{"compound": "ZnGa₂Al₃", "space_group": "P1̄", "method": "DFT (r2SCAN)", "C24 [GPa]": 4.7, "C25 [GPa]": 3.0, "C26 [GPa]": 1.4, "C34 [GPa]": 0.6, "C35 [GPa]": 3.0, "C36 [GPa]": -3.7}